Relaxed structures from a DFT study of an adlayer of NH on Al/Cu-terminated η2-CuAl(001) (axes b < c < a)

They can include metastable forms and reference structures, such as a clean host or a free molecule. Learned potentials proposed many of the starting structures, and made any amorphous part.

A slab (Al60Cu55H12N12), relaxed in rev-vdW-DF2 with the first 80 atoms held:
139
Lattice="11.861 0 0 -5.7262 10.3872 0 0 0 27.5" pbc="T T F"
Al 3.222 1.439 6
Cu 5.719 1.651 6.026
Al -0.295 3.516 6
Cu 2.202 3.728 6.026
Al 8.048 5.594 6
Cu -1.315 5.806 6.026
Al 4.531 7.671 6
Cu 7.028 7.883 6.026
Al 1.013 9.749 6
Cu 3.511 9.961 6.026
Al 8.217 1.863 6.053
Al 4.699 3.94 6.053
Al 1.182 6.018 6.053
Al -2.335 8.095 6.053
Al 6.008 10.173 6.053
Cu 1.074 1.818 7.314
Cu 9.417 3.895 7.314
Cu 5.9 5.973 7.314
Cu 2.382 8.05 7.314
Cu -1.135 10.128 7.314
Cu 10.333 1.429 7.399
Cu 6.815 3.507 7.399
Cu 3.298 5.584 7.399
Cu -0.219 7.662 7.399
Cu -3.737 9.739 7.399
Al 5.745 1.694 8.638
Al 2.228 3.772 8.638
Al -1.29 5.849 8.638
Al 7.054 7.926 8.638
Al 3.536 10.004 8.638
Al 2.954 0.985 8.86
Al -0.563 3.063 8.86
Al 7.78 5.14 8.86
Al 4.263 7.217 8.86
Al 0.745 9.295 8.86
Al 0.163 0.276 9.083
Al 8.507 2.353 9.083
Al 4.989 4.431 9.083
Al 1.472 6.508 9.083
Al -2.046 8.586 9.083
Cu 7.436 0.541 10.321
Cu 3.919 2.618 10.321
Cu 0.401 4.696 10.321
Cu -3.116 6.773 10.321
Cu 5.227 8.851 10.321
Cu 4.834 0.152 10.406
Cu 1.317 2.229 10.406
Cu -2.201 4.307 10.406
Cu 6.143 6.384 10.406
Cu 2.625 8.462 10.406
Al 9.552 0.107 11.668
Cu 0.189 0.319 11.694
Al 2.686 0.531 11.72
Al 6.035 2.185 11.668
Cu 8.532 2.397 11.694
Al -0.832 2.608 11.72
Al 2.517 4.262 11.668
Cu 5.015 4.474 11.694
Al 7.512 4.686 11.72
Al -1 6.34 11.668
Cu 1.497 6.551 11.694
Al 3.995 6.763 11.72
Al -4.518 8.417 11.668
Cu -2.02 8.629 11.694
Al 0.477 8.841 11.72
Cu 7.404 0.486 12.982
Cu 3.886 2.564 12.982
Cu 0.369 4.641 12.982
Cu -3.148 6.718 12.982
Cu 5.195 8.796 12.982
Cu 4.802 0.097 13.067
Cu 1.284 2.175 13.067
Cu -2.233 4.252 13.067
Cu 6.111 6.33 13.067
Cu 2.593 8.407 13.067
Al 0.214 0.362 14.305
Al 8.557 2.44 14.305
Al 5.04 4.517 14.305
Al 1.523 6.595 14.305
Al -1.995 8.672 14.305
Al 3.537 10.084 14.5
Al 2.929 0.88 14.59
Al -0.533 3.038 14.593
Al 7.022 7.944 14.641
Al 5.631 1.644 14.694
Al 2.382 3.615 14.695
Al 7.768 5.134 14.69
Al -1.3 5.808 14.686
Al 4.262 7.263 14.685
Al 0.774 9.285 14.791
Cu 6.748 3.332 15.788
Cu 0.699 5.031 15.828
Cu 3.173 5.527 15.92
Cu -3.036 6.971 15.948
Cu 5.38 9.288 15.935
Cu 7.706 0.921 15.971
Cu 10.277 1.35 15.962
Cu -0.544 7.653 16.226
Cu -3.706 9.431 16.277
Cu 4.234 3.228 16.377
Cu 2.533 1.452 16.827
Al -1.287 10.194 16.767
Cu -0.879 3.609 16.857
Cu 4.338 7.423 17.092
Cu 7.909 4.863 17.26
Cu 1.025 9.479 17.28
Al 3.533 9.852 17.512
Al 1.684 3.746 17.614
Al 1.678 6.657 17.802
Al 0.04 0.525 17.931
Al 6.106 2.189 17.978
Al 7.045 7.446 18.066
N 5.464 0.426 18.235
Al 4.286 5.135 18.225
Al -1.648 5.778 18.247
N -0.169 6.912 18.239
N 2.492 8.373 18.218
N 1.266 2.001 18.295
Al 9.448 2.393 18.286
N -4.688 9.318 18.327
N 7.705 3.02 18.493
N 4.745 3.349 18.509
N 5.435 6.589 18.638
N -3.386 6.341 18.68
N 10.125 0.648 18.843
N -1.434 3.975 18.791
N 2.397 5.123 18.804
H -0.302 7.727 18.854
H -3.884 9.53 18.938
H 4.016 2.858 19.041
H 5.176 0.163 19.187
H 1.728 1.824 19.202
H 2.512 8.469 19.248
H -0.561 3.808 19.307
H 7.575 3.511 19.393
H 5.135 7.073 19.498
H 8.179 5.886 19.559
H 10.085 0.392 19.845
H 2.183 5.036 19.811

A slab (Al60Cu55H12N12), relaxed in rev-vdW-DF2 with the first 80 atoms held:
139
Lattice="11.861 0 0 -5.7262 10.3872 0 0 0 27.5" pbc="T T F"
Al 3.222 1.439 6
Cu 5.719 1.651 6.026
Al -0.295 3.516 6
Cu 2.202 3.728 6.026
Al 8.048 5.594 6
Cu -1.315 5.806 6.026
Al 4.531 7.671 6
Cu 7.028 7.883 6.026
Al 1.013 9.749 6
Cu 3.511 9.961 6.026
Al 8.217 1.863 6.053
Al 4.699 3.94 6.053
Al 1.182 6.018 6.053
Al -2.335 8.095 6.053
Al 6.008 10.173 6.053
Cu 1.074 1.818 7.314
Cu 9.417 3.895 7.314
Cu 5.9 5.973 7.314
Cu 2.382 8.05 7.314
Cu -1.135 10.128 7.314
Cu 10.333 1.429 7.399
Cu 6.815 3.507 7.399
Cu 3.298 5.584 7.399
Cu -0.219 7.662 7.399
Cu -3.737 9.739 7.399
Al 5.745 1.694 8.638
Al 2.228 3.772 8.638
Al -1.29 5.849 8.638
Al 7.054 7.926 8.638
Al 3.536 10.004 8.638
Al 2.954 0.985 8.86
Al -0.563 3.063 8.86
Al 7.78 5.14 8.86
Al 4.263 7.217 8.86
Al 0.745 9.295 8.86
Al 0.163 0.276 9.083
Al 8.507 2.353 9.083
Al 4.989 4.431 9.083
Al 1.472 6.508 9.083
Al -2.046 8.586 9.083
Cu 7.436 0.541 10.321
Cu 3.919 2.618 10.321
Cu 0.401 4.696 10.321
Cu -3.116 6.773 10.321
Cu 5.227 8.851 10.321
Cu 4.834 0.152 10.406
Cu 1.317 2.229 10.406
Cu -2.201 4.307 10.406
Cu 6.143 6.384 10.406
Cu 2.625 8.462 10.406
Al 9.552 0.107 11.668
Cu 0.189 0.319 11.694
Al 2.686 0.531 11.72
Al 6.035 2.185 11.668
Cu 8.532 2.397 11.694
Al -0.832 2.608 11.72
Al 2.517 4.262 11.668
Cu 5.015 4.474 11.694
Al 7.512 4.686 11.72
Al -1 6.34 11.668
Cu 1.497 6.551 11.694
Al 3.995 6.763 11.72
Al -4.518 8.417 11.668
Cu -2.02 8.629 11.694
Al 0.477 8.841 11.72
Cu 7.404 0.486 12.982
Cu 3.886 2.564 12.982
Cu 0.369 4.641 12.982
Cu -3.148 6.718 12.982
Cu 5.195 8.796 12.982
Cu 4.802 0.097 13.067
Cu 1.284 2.175 13.067
Cu -2.233 4.252 13.067
Cu 6.111 6.33 13.067
Cu 2.593 8.407 13.067
Al 0.214 0.362 14.305
Al 8.557 2.44 14.305
Al 5.04 4.517 14.305
Al 1.523 6.595 14.305
Al -1.995 8.672 14.305
Al 3.595 10.045 14.487
Al -0.512 3.02 14.59
Al 2.327 3.695 14.624
Al 7.782 5.085 14.64
Al 4.173 7.249 14.632
Al 2.963 0.978 14.65
Al -1.301 5.799 14.651
Al 5.656 1.711 14.755
Al 0.744 9.283 14.76
Al 6.82 7.702 14.925
Cu 0.666 5.058 15.846
Cu 7.717 0.831 15.882
Cu 10.25 1.336 15.927
Cu 3.169 5.504 15.948
Cu -2.895 7.128 15.875
Cu -3.855 9.537 15.925
Cu 6.837 3.351 16.09
Cu 5.389 9.331 16.112
Cu -0.465 7.568 16.182
Cu 4.057 3.112 16.315
Cu -1.02 3.657 16.792
Cu 2.312 1.355 16.925
Cu 7.331 5.739 16.915
Cu 4.834 7.084 16.925
Al -1.623 9.891 16.879
Cu 0.851 9.508 17.202
Al 3.375 9.711 17.529
Al 1.434 3.709 17.663
Al 1.401 6.67 17.883
Al 5.673 2 17.991
Al 9.129 2.353 18.048
N 7.326 2.797 18.14
Al -2.075 5.864 18.113
Al -0.16 0.472 18.191
N 5.154 0.235 18.265
Al 4.046 5.097 18.324
N -0.472 6.86 18.297
N 2.222 8.372 18.286
N 1.06 1.984 18.389
N 4.466 3.288 18.557
N -1.902 4.019 18.557
H 7.218 3.622 18.749
Al 6.62 7.597 18.731
N 9.817 0.687 18.787
N 2.151 5.113 18.815
N 8.056 6.379 18.759
H -0.621 7.706 18.867
N 5.032 6.604 18.957
H 3.705 2.843 19.089
N -5.146 9.384 19.078
H -1.134 3.901 19.232
H -0.734 10.313 19.23
H 1.541 1.857 19.295
H 2.075 8.591 19.285
H 4.328 7.226 19.386
H 7.814 5.666 19.466
H -4.229 9.619 19.48
H 9.689 0.519 19.8
H 1.946 5.043 19.827

A slab (Al60Cu55H13N13), relaxed in rev-vdW-DF2 with the first 80 atoms held:
141
Lattice="11.861 0 0 -5.7262 10.3872 0 0 0 27.5" pbc="T T F"
Al 3.222 1.439 6
Cu 5.719 1.651 6.026
Al -0.295 3.516 6
Cu 2.202 3.728 6.026
Al 8.048 5.594 6
Cu -1.315 5.806 6.026
Al 4.531 7.671 6
Cu 7.028 7.883 6.026
Al 1.013 9.749 6
Cu 3.511 9.961 6.026
Al 8.217 1.863 6.053
Al 4.699 3.94 6.053
Al 1.182 6.018 6.053
Al -2.335 8.095 6.053
Al 6.008 10.173 6.053
Cu 1.074 1.818 7.314
Cu 9.417 3.895 7.314
Cu 5.9 5.973 7.314
Cu 2.382 8.05 7.314
Cu -1.135 10.128 7.314
Cu 10.333 1.429 7.399
Cu 6.815 3.507 7.399
Cu 3.298 5.584 7.399
Cu -0.219 7.662 7.399
Cu -3.737 9.739 7.399
Al 5.745 1.694 8.638
Al 2.228 3.772 8.638
Al -1.29 5.849 8.638
Al 7.054 7.926 8.638
Al 3.536 10.004 8.638
Al 2.954 0.985 8.86
Al -0.563 3.063 8.86
Al 7.78 5.14 8.86
Al 4.263 7.217 8.86
Al 0.745 9.295 8.86
Al 0.163 0.276 9.083
Al 8.507 2.353 9.083
Al 4.989 4.431 9.083
Al 1.472 6.508 9.083
Al -2.046 8.586 9.083
Cu 7.436 0.541 10.321
Cu 3.919 2.618 10.321
Cu 0.401 4.696 10.321
Cu -3.116 6.773 10.321
Cu 5.227 8.851 10.321
Cu 4.834 0.152 10.406
Cu 1.317 2.229 10.406
Cu -2.201 4.307 10.406
Cu 6.143 6.384 10.406
Cu 2.625 8.462 10.406
Al 9.552 0.107 11.668
Cu 0.189 0.319 11.694
Al 2.686 0.531 11.72
Al 6.035 2.185 11.668
Cu 8.532 2.397 11.694
Al -0.832 2.608 11.72
Al 2.517 4.262 11.668
Cu 5.015 4.474 11.694
Al 7.512 4.686 11.72
Al -1 6.34 11.668
Cu 1.497 6.551 11.694
Al 3.995 6.763 11.72
Al -4.518 8.417 11.668
Cu -2.02 8.629 11.694
Al 0.477 8.841 11.72
Cu 7.404 0.486 12.982
Cu 3.886 2.564 12.982
Cu 0.369 4.641 12.982
Cu -3.148 6.718 12.982
Cu 5.195 8.796 12.982
Cu 4.802 0.097 13.067
Cu 1.284 2.175 13.067
Cu -2.233 4.252 13.067
Cu 6.111 6.33 13.067
Cu 2.593 8.407 13.067
Al 0.214 0.362 14.305
Al 8.557 2.44 14.305
Al 5.04 4.517 14.305
Al 1.523 6.595 14.305
Al -1.995 8.672 14.305
Al 2.944 1.035 14.649
Al 7.694 5.11 14.564
Al 0.787 9.25 14.602
Al -0.632 3.064 14.672
Al 2.182 3.725 14.675
Al -1.518 5.918 14.694
Al 7.082 7.836 14.668
Al 3.635 9.914 14.661
Al 5.655 1.518 14.774
Al 4.295 7.205 14.805
Cu 7.706 0.836 15.779
Cu 0.49 5.123 15.844
Cu -3.769 9.62 15.769
Cu 6.757 3.318 15.943
Cu 4.161 2.945 15.979
Cu -0.275 7.575 15.957
Cu 10.306 1.24 16.139
Cu 3.178 5.358 16.106
Cu 5.557 9.159 16.155
Cu -2.845 7.298 16.335
Cu 8.447 4.951 16.76
Cu 3.654 0.591 16.941
Cu 0.345 9.807 16.889
Cu 0.102 3.032 16.95
Cu 4.397 7.247 17.265
Al 1.009 0.509 17.553
Al -1.024 5.537 17.673
Al 1.474 6.921 17.867
Al 2.644 10.052 17.946
Al 8.527 2.761 17.971
Al 2.694 3.447 17.988
Al 6.961 7.704 17.994
N 9.521 1.163 18.086
Al 5.832 4.244 18.121
N 2.457 5.318 18.186
N 1.275 2.211 18.34
N 2.862 8.205 18.27
Al -1.44 8.531 18.281
N 6.276 9.425 18.32
N -2.28 4.328 18.373
N 5.883 6.166 18.441
N -3.102 7.628 18.471
Al 5.456 1.457 18.746
N 6.736 0.046 18.759
H 10.248 1.201 18.813
H 3.26 5.604 18.771
N -0.267 6.952 18.819
N 4.101 0.005 18.855
N 4.335 3.15 18.917
N 6.946 2.899 18.988
H -2.954 6.748 18.983
H 5.506 9.516 18.994
H 0.849 2.345 19.268
H 9.187 4.671 19.264
H 3.086 8.073 19.271
H 3.214 0.165 19.355
H 5.587 6.316 19.423
H 0.7 9.686 19.391
H -0.24 6.714 19.828
H 4.249 3.378 19.926
H 7.091 2.953 20.012

A slab (Al60Cu55H13N13), relaxed in rev-vdW-DF2 with the first 80 atoms held:
141
Lattice="11.861 0 0 -5.7262 10.3872 0 0 0 27.5" pbc="T T F"
Al 3.222 1.439 6
Cu 5.719 1.651 6.026
Al -0.295 3.516 6
Cu 2.202 3.728 6.026
Al 8.048 5.594 6
Cu -1.315 5.806 6.026
Al 4.531 7.671 6
Cu 7.028 7.883 6.026
Al 1.013 9.749 6
Cu 3.511 9.961 6.026
Al 8.217 1.863 6.053
Al 4.699 3.94 6.053
Al 1.182 6.018 6.053
Al -2.335 8.095 6.053
Al 6.008 10.173 6.053
Cu 1.074 1.818 7.314
Cu 9.417 3.895 7.314
Cu 5.9 5.973 7.314
Cu 2.382 8.05 7.314
Cu -1.135 10.128 7.314
Cu 10.333 1.429 7.399
Cu 6.815 3.507 7.399
Cu 3.298 5.584 7.399
Cu -0.219 7.662 7.399
Cu -3.737 9.739 7.399
Al 5.745 1.694 8.638
Al 2.228 3.772 8.638
Al -1.29 5.849 8.638
Al 7.054 7.926 8.638
Al 3.536 10.004 8.638
Al 2.954 0.985 8.86
Al -0.563 3.063 8.86
Al 7.78 5.14 8.86
Al 4.263 7.217 8.86
Al 0.745 9.295 8.86
Al 0.163 0.276 9.083
Al 8.507 2.353 9.083
Al 4.989 4.431 9.083
Al 1.472 6.508 9.083
Al -2.046 8.586 9.083
Cu 7.436 0.541 10.321
Cu 3.919 2.618 10.321
Cu 0.401 4.696 10.321
Cu -3.116 6.773 10.321
Cu 5.227 8.851 10.321
Cu 4.834 0.152 10.406
Cu 1.317 2.229 10.406
Cu -2.201 4.307 10.406
Cu 6.143 6.384 10.406
Cu 2.625 8.462 10.406
Al 9.552 0.107 11.668
Cu 0.189 0.319 11.694
Al 2.686 0.531 11.72
Al 6.035 2.185 11.668
Cu 8.532 2.397 11.694
Al -0.832 2.608 11.72
Al 2.517 4.262 11.668
Cu 5.015 4.474 11.694
Al 7.512 4.686 11.72
Al -1 6.34 11.668
Cu 1.497 6.551 11.694
Al 3.995 6.763 11.72
Al -4.518 8.417 11.668
Cu -2.02 8.629 11.694
Al 0.477 8.841 11.72
Cu 7.404 0.486 12.982
Cu 3.886 2.564 12.982
Cu 0.369 4.641 12.982
Cu -3.148 6.718 12.982
Cu 5.195 8.796 12.982
Cu 4.802 0.097 13.067
Cu 1.284 2.175 13.067
Cu -2.233 4.252 13.067
Cu 6.111 6.33 13.067
Cu 2.593 8.407 13.067
Al 0.214 0.362 14.305
Al 8.557 2.44 14.305
Al 5.04 4.517 14.305
Al 1.523 6.595 14.305
Al -1.995 8.672 14.305
Al 3.577 10.066 14.443
Al 2.949 0.936 14.65
Al 5.737 1.627 14.626
Al 0.785 9.248 14.612
Al -0.621 3.095 14.663
Al 7.712 5.075 14.664
Al 4.241 7.241 14.75
Al 7.145 7.872 14.721
Al 2.094 3.608 14.886
Al -1.598 5.843 14.864
Cu 7.688 0.863 15.838
Cu 5.356 9.232 15.832
Cu 10.258 1.298 15.939
Cu 4.199 2.938 15.909
Cu 0.469 5.12 15.915
Cu -0.249 7.523 15.934
Cu 3.293 5.432 16.125
Cu -3.997 9.705 16.127
Cu 6.735 3.24 16.165
Cu -2.773 7.508 16.38
Al 5.743 5.52 16.687
Cu 0.271 2.806 16.891
Cu 0.49 9.682 16.929
Cu 2.621 1.559 16.999
Cu 8.347 5.167 16.994
Cu 4.299 7.653 17.253
Al 3.033 9.949 17.491
Al 1.463 6.859 17.807
N 1.382 0.373 17.874
Al 8.806 2.409 17.935
Al 11.387 0.205 18.028
Al 5.254 1.583 18.133
Al 7.144 7.865 18.125
Al -0.638 4.87 18.225
N 2.732 5.468 18.174
N 6.662 6.04 18.182
N 6.9 2.534 18.272
Al -1.127 8.305 18.283
N 2.578 8.317 18.253
Al 2.396 3.677 18.401
N 9.477 4.157 18.379
N -2.908 7.845 18.579
H 1.893 0.043 18.71
N 9.614 0.81 18.733
H 3.515 5.815 18.744
N 5.691 8.833 18.714
N -0.483 10.1 18.651
N 3.696 2.408 18.836
H 6.722 3.379 18.838
N 0.595 3.565 18.84
N -0.157 6.675 18.902
H -2.807 6.907 18.999
H 6.438 5.642 19.102
H 9.023 4.456 19.257
H 2.79 8.321 19.263
H 0.236 10.047 19.391
H 0.243 2.843 19.476
H 3.334 1.773 19.566
H 5.193 8.537 19.56
H 9.431 0.626 19.737
H 0.016 6.624 19.922

A slab (Al60Cu55H13N13), relaxed in rev-vdW-DF2 with the first 80 atoms held:
141
Lattice="11.861 0 0 -5.7262 10.3872 0 0 0 27.5" pbc="T T F"
Al 3.222 1.439 6
Cu 5.719 1.651 6.026
Al -0.295 3.516 6
Cu 2.202 3.728 6.026
Al 8.048 5.594 6
Cu -1.315 5.806 6.026
Al 4.531 7.671 6
Cu 7.028 7.883 6.026
Al 1.013 9.749 6
Cu 3.511 9.961 6.026
Al 8.217 1.863 6.053
Al 4.699 3.94 6.053
Al 1.182 6.018 6.053
Al -2.335 8.095 6.053
Al 6.008 10.173 6.053
Cu 1.074 1.818 7.314
Cu 9.417 3.895 7.314
Cu 5.9 5.973 7.314
Cu 2.382 8.05 7.314
Cu -1.135 10.128 7.314
Cu 10.333 1.429 7.399
Cu 6.815 3.507 7.399
Cu 3.298 5.584 7.399
Cu -0.219 7.662 7.399
Cu -3.737 9.739 7.399
Al 5.745 1.694 8.638
Al 2.228 3.772 8.638
Al -1.29 5.849 8.638
Al 7.054 7.926 8.638
Al 3.536 10.004 8.638
Al 2.954 0.985 8.86
Al -0.563 3.063 8.86
Al 7.78 5.14 8.86
Al 4.263 7.217 8.86
Al 0.745 9.295 8.86
Al 0.163 0.276 9.083
Al 8.507 2.353 9.083
Al 4.989 4.431 9.083
Al 1.472 6.508 9.083
Al -2.046 8.586 9.083
Cu 7.436 0.541 10.321
Cu 3.919 2.618 10.321
Cu 0.401 4.696 10.321
Cu -3.116 6.773 10.321
Cu 5.227 8.851 10.321
Cu 4.834 0.152 10.406
Cu 1.317 2.229 10.406
Cu -2.201 4.307 10.406
Cu 6.143 6.384 10.406
Cu 2.625 8.462 10.406
Al 9.552 0.107 11.668
Cu 0.189 0.319 11.694
Al 2.686 0.531 11.72
Al 6.035 2.185 11.668
Cu 8.532 2.397 11.694
Al -0.832 2.608 11.72
Al 2.517 4.262 11.668
Cu 5.015 4.474 11.694
Al 7.512 4.686 11.72
Al -1 6.34 11.668
Cu 1.497 6.551 11.694
Al 3.995 6.763 11.72
Al -4.518 8.417 11.668
Cu -2.02 8.629 11.694
Al 0.477 8.841 11.72
Cu 7.404 0.486 12.982
Cu 3.886 2.564 12.982
Cu 0.369 4.641 12.982
Cu -3.148 6.718 12.982
Cu 5.195 8.796 12.982
Cu 4.802 0.097 13.067
Cu 1.284 2.175 13.067
Cu -2.233 4.252 13.067
Cu 6.111 6.33 13.067
Cu 2.593 8.407 13.067
Al 0.214 0.362 14.305
Al 8.557 2.44 14.305
Al 5.04 4.517 14.305
Al 1.523 6.595 14.305
Al -1.995 8.672 14.305
Al -1.318 5.976 14.493
Al 5.692 1.66 14.572
Al 0.776 9.306 14.649
Al 3.587 10.04 14.577
Al 2.972 1.019 14.717
Al -0.618 3.093 14.668
Al 2.149 3.709 14.731
Al 4.248 7.213 14.749
Al 7.052 7.789 14.676
Al 7.869 5.177 14.83
Cu 7.586 0.929 15.842
Cu -3.776 9.54 15.769
Cu 6.729 3.359 15.894
Cu -0.254 7.579 15.906
Cu 4.205 2.933 16.012
Cu 0.463 5.149 15.987
Cu 5.416 9.151 16.007
Cu 10.307 1.317 16.116
Cu 3.216 5.377 16.062
Cu -2.855 7.079 16.2
Cu -1.957 4.578 16.459
Cu 0.238 2.939 16.937
Cu 0.46 9.742 17.03
Cu 3.173 0.812 17.144
Cu 4.29 7.351 17.245
Al 0.702 0.429 17.376
Al 3.099 9.967 17.429
Al 1.349 7.082 17.799
Al 6.956 7.785 17.891
Al 8.497 2.751 17.959
Al 5.54 4.448 17.972
N 2.477 5.549 17.963
Al -1.386 8.348 18.03
N 1.591 1.929 18.135
Al 5.17 1.875 18.114
N 9.459 1.163 18.196
N -3.096 7.62 18.302
N 2.682 8.375 18.271
N 5.837 6.284 18.356
N 6.195 9.415 18.392
N -0.983 10.335 18.417
N -2.342 4.289 18.486
Al 2.225 3.763 18.602
H 3.215 5.867 18.62
N 6.736 2.926 18.688
Al -0.603 5.033 18.707
H 8.784 4.985 18.684
H 10.176 1.175 18.932
H -2.947 6.811 18.92
N -0.268 6.95 18.927
N 4.121 3.404 18.96
H 1.334 1.727 19.122
H 5.519 9.465 19.163
H 5.587 6.432 19.349
H 2.83 8.402 19.291
H -0.966 10.306 19.455
N 0.691 4.133 19.643
H 6.773 3.01 19.725
H -0.072 7.069 19.936
H 4.332 3.46 19.974
H 0.292 3.35 20.177

A slab (Al60Cu55H15N15), relaxed in rev-vdW-DF2 with the first 80 atoms held:
145
Lattice="11.861 0 0 -5.7262 10.3872 0 0 0 27.5" pbc="T T F"
Al 3.222 1.439 6
Cu 5.719 1.651 6.026
Al -0.295 3.516 6
Cu 2.202 3.728 6.026
Al 8.048 5.594 6
Cu -1.315 5.806 6.026
Al 4.531 7.671 6
Cu 7.028 7.883 6.026
Al 1.013 9.749 6
Cu 3.511 9.961 6.026
Al 8.217 1.863 6.053
Al 4.699 3.94 6.053
Al 1.182 6.018 6.053
Al -2.335 8.095 6.053
Al 6.008 10.173 6.053
Cu 1.074 1.818 7.314
Cu 9.417 3.895 7.314
Cu 5.9 5.973 7.314
Cu 2.382 8.05 7.314
Cu -1.135 10.128 7.314
Cu 10.333 1.429 7.399
Cu 6.815 3.507 7.399
Cu 3.298 5.584 7.399
Cu -0.219 7.662 7.399
Cu -3.737 9.739 7.399
Al 5.745 1.694 8.638
Al 2.228 3.772 8.638
Al -1.29 5.849 8.638
Al 7.054 7.926 8.638
Al 3.536 10.004 8.638
Al 2.954 0.985 8.86
Al -0.563 3.063 8.86
Al 7.78 5.14 8.86
Al 4.263 7.217 8.86
Al 0.745 9.295 8.86
Al 0.163 0.276 9.083
Al 8.507 2.353 9.083
Al 4.989 4.431 9.083
Al 1.472 6.508 9.083
Al -2.046 8.586 9.083
Cu 7.436 0.541 10.321
Cu 3.919 2.618 10.321
Cu 0.401 4.696 10.321
Cu -3.116 6.773 10.321
Cu 5.227 8.851 10.321
Cu 4.834 0.152 10.406
Cu 1.317 2.229 10.406
Cu -2.201 4.307 10.406
Cu 6.143 6.384 10.406
Cu 2.625 8.462 10.406
Al 9.552 0.107 11.668
Cu 0.189 0.319 11.694
Al 2.686 0.531 11.72
Al 6.035 2.185 11.668
Cu 8.532 2.397 11.694
Al -0.832 2.608 11.72
Al 2.517 4.262 11.668
Cu 5.015 4.474 11.694
Al 7.512 4.686 11.72
Al -1 6.34 11.668
Cu 1.497 6.551 11.694
Al 3.995 6.763 11.72
Al -4.518 8.417 11.668
Cu -2.02 8.629 11.694
Al 0.477 8.841 11.72
Cu 7.404 0.486 12.982
Cu 3.886 2.564 12.982
Cu 0.369 4.641 12.982
Cu -3.148 6.718 12.982
Cu 5.195 8.796 12.982
Cu 4.802 0.097 13.067
Cu 1.284 2.175 13.067
Cu -2.233 4.252 13.067
Cu 6.111 6.33 13.067
Cu 2.593 8.407 13.067
Al 0.214 0.362 14.305
Al 8.557 2.44 14.305
Al 5.04 4.517 14.305
Al 1.523 6.595 14.305
Al -1.995 8.672 14.305
Al -1.291 5.89 14.513
Al 5.832 1.633 14.647
Al 3.514 10.029 14.572
Al 2.952 0.944 14.736
Al -0.622 3.095 14.693
Al 4.378 7.227 14.65
Al 7.062 7.872 14.672
Al 0.757 9.336 14.671
Al 2.085 3.605 14.818
Al 7.797 5.126 14.799
Cu 4.15 2.909 15.814
Cu 3.161 5.538 15.846
Cu 0.506 5.087 15.926
Cu -0.242 7.549 15.883
Cu 5.35 9.203 15.88
Cu 10.322 1.299 15.96
Cu -2.824 7.086 16.032
Cu 7.781 0.951 16.141
Cu 2.6 8.051 16.13
Cu -3.849 9.543 16.088
Cu 6.654 3.334 16.179
Cu 0.518 2.939 16.941
Cu 0.768 9.432 17.114
Cu 2.594 1.439 17.161
Al 5.118 5.057 17.339
Cu 7.912 5.245 17.283
N 2.709 6.735 17.732
Al -1 5.342 17.928
N -1.993 6.97 17.89
Al 6.492 8.197 17.856
N 7.812 0.272 18.03
Al 4.902 2.325 18.131
Al 2.144 4.885 18.059
Al -1.787 8.937 18.147
Al 11.224 0.832 18.233
Al 8.6 2.343 18.25
N 6.237 6.337 18.157
H 3.605 7.011 18.165
N -3.706 9.077 18.174
N 9.386 4.143 18.328
N 4.082 0.673 18.433
N 0.976 1.711 18.377
N 6.711 2.838 18.463
H -2.797 6.837 18.53
N 3.936 4.078 18.606
H -3.964 9.996 18.567
H 7.081 0.619 18.675
N -0.037 8.691 18.819
N 5.268 9.367 18.793
H 6.709 3.715 19.009
N 0.657 5.591 19.129
Al 1.364 7.443 19.052
H 6.22 6.182 19.178
Al 3.364 9.848 19.197
H 1.262 2.136 19.266
H 9.189 4.381 19.322
H 3.621 0.734 19.36
N 9.733 1.307 19.429
H 0.232 9.464 19.443
H 4.122 4.313 19.6
H 5.601 9.321 19.78
H 0.452 5.232 20.073
N 2.536 8.463 20.083
H 10.111 1.76 20.27
H 3.13 7.976 20.761
